Simulation summary

Crystal  Space group  System  Method  Remark  E_form [eV]
rutile (TiO2)  -  neutral O-site vacancy, oxygen-rich, 24 atoms/cell  MACE-MPA-0+D3(BJ) (machine-learned potential)  -  4.93
AlIn3P4  P-43m  neutral In vacancy, 32-atom cell, from the pure elements  RPBE  doubtful: it includes the strain energy of another functional's geometry  3.65
CaAgAs  P31m  neutral As-site vacancy (next to 6 Ag and 3 Ca), 27-site supercell, all Δμ = 0 relative to the elemental phases  PBEsol  doubtful: it includes the strain energy of another functional's geometry  2.35
Ge2SeTe  P3m1  neutral Ge vacancy (site 4 of 6), 36-atom cell, from the pure elements  PET-MAD-S 1.6 (machine-learned potential)  -  -0.32
Na2AuSn  F-43m  neutral Au-site vacancy, 32-site supercell, all Δμ = 0 relative to the elemental phases  r2SCAN  doubtful: it includes the strain energy of another functional's geometry  1.66
ordered Ge2.5Si0.5N4  I-4  neutral Ge-site vacancy (site 1 of 2), 28-site supercell, all Δμ = 0 relative to the elemental phases  PBE  doubtful: it includes the strain energy of another functional's geometry  7.06
ordered CoGe0.5Si0.5  P21  neutral Co-site vacancy (next to 6 Co, 3 Ge and 4 Si), 32-site supercell, all Δμ = 0 relative to the elemental phases  PET-OMat-S (machine-learned potential)  -  1.09
ordered Sn0.25Ge0.125Si0.625  Cm  neutral Si-site vacancy (site 3 of 3), 32-site supercell, all Δμ = 0 relative to the elemental phases  PBE  -  1.77
willemite-II Si3N4  -  neutral N-site vacancy, nitrogen-rich, 28 atoms/cell  PBE  doubtful: it includes the strain energy of another functional's geometry  4.95
NbC  F-43m  neutral C-site vacancy, carbon-rich, 32 atoms/cell  SevenNet-l3i5 (machine-learned potential)  -  0.05
HfSnSi2O8  I-4m2  neutral Si-site vacancy (site 2 of 2), 36-site supercell, all Δμ = 0 relative to the elemental phases  MACE-MPA-0+D3(BJ) (machine-learned potential)  -  14.29
AlN  -  neutral N-site vacancy, aluminum-rich, 36 atoms/cell  PBE  -  3.10
Hf2Zr2SnS10  P-3m1  neutral Li at an interstitial site, 45-site supercell, all Δμ = 0 relative to the elemental phases  LDA  doubtful: it includes the strain energy of another functional's geometry  -1.84
Li2Co3NbO8  P63mc  neutral Li-site vacancy (site 1 of 2), 28-site supercell, all Δμ = 0 relative to the elemental phases  PBE  -  3.82
Li2IrOsO6  R-3  neutral Ir-on-Os antisite, 40-site supercell, all Δμ = 0 relative to the elemental phases  PET-MAD-S 1.6 (machine-learned potential)  -  1.38
ordered In0.4Ga0.6N  R3m  neutral Ga-on-In antisite (site 1 of 2), 30-site supercell, all Δμ = 0 relative to the elemental phases  RPBE  doubtful: it includes the strain energy of another functional's geometry  -1.75
CsFeSe2  Immm  neutral Cs-site vacancy, 32-site supercell, all Δμ = 0 relative to the elemental phases  LDA  doubtful: it includes the strain energy of another functional's geometry  3.10
WMoSTe3  P3m1  neutral Te self-interstitial, 24-site supercell, all Δμ = 0 relative to the elemental phases  rVV10  -  4.16
Ba2PtAuAs2  P-6m2  neutral Au-site vacancy, 24-site supercell, all Δμ = 0 relative to the elemental phases  BLYP  doubtful: it includes the strain energy of another functional's geometry  0.49
TaTi3Si4  Pmmm  neutral Ta vacancy, 32-atom cell, from the pure elements  r2SCAN  -  1.28
WGeSi  Cm  neutral W vacancy (next to 8 Ge and 2 Si), 36-atom cell, from the pure elements  PET-MAD-S 1.6 (machine-learned potential)  -  1.99
CdInAlO4  R3m  neutral O vacancy (site 2 of 4), 28-atom cell, from the pure elements  WC  doubtful: it includes the strain energy of another functional's geometry  4.11
Ti3Co3GeSi2  P31m  neutral Ti-site vacancy, 27-site supercell, all Δμ = 0 relative to the elemental phases  r2SCAN  -  3.14
HAl5O8  P63mc  neutral O vacancy (site 4 of 4), 28-atom cell, from the pure elements  LDA  doubtful: it includes the strain energy of another functional's geometry  7.44
AlIn2GaO6  P-6m2  neutral Al-on-Ga antisite, 40-atom cell, from the pure elements  PBE  -  -2.77
Sr2Co2O5  P4/mmm  neutral O-site vacancy (next to 2 Co), 36-site supercell, all Δμ = 0 relative to the elemental phases  PBE  -  2.29
TiIrO4  Cmmm  neutral O-site vacancy (next to 1 Ir and 2 Ti), 24-site supercell, all Δμ = 0 relative to the elemental phases  LDA  -  4.28
GeBi3SbSe7  P3m1  neutral Ge-on-Se antisite (site 7 of 7), 36-site supercell, all Δμ = 0 relative to the elemental phases  r²SCAN+rVV10  -  2.42
TiHfCN  P4/mmm  neutral H at an interstitial site, 32-site supercell, all Δμ = 0 relative to the elemental phases  SCAN  doubtful: it includes the strain energy of another functional's geometry  1.64
YNbMo4  F-43m  neutral Nb-on-Y antisite, 24-site supercell, all Δμ = 0 relative to the elemental phases  PBEsol  -  0.15
TiW2  Cmmm  neutral Ti-site vacancy, tungsten-rich, 36 atoms/cell  PET-OMat-S (machine-learned potential)  -  3.44
ordered WS0.25Se1.75  P3m1  neutral Se-site vacancy (site 4 of 7), 36-site supercell, all Δμ = 0 relative to the elemental phases  PBE+D3(BJ)  -  3.08